Simulation summary

HSE06 hybrid DFT predicts that P on N's site next to interstitial Be in wurtzite GaN (space group P63mc) (charge +1, spin 1/2, about Cs symmetry, nucleus: Ga with 3 N at 1.92 Å and 1 P at 2.24 Å, 4.3 Å from the atom with the most spin) (remark: this charge is never the stable one; the isotropic part lacks core polarization) has a principal ⁶⁹Ga hyperfine value (smallest in size) of 169 MHz, a principal ⁶⁹Ga hyperfine value (middle in size) of 169 MHz and a principal ⁶⁹Ga hyperfine value (largest in size) of 193 MHz.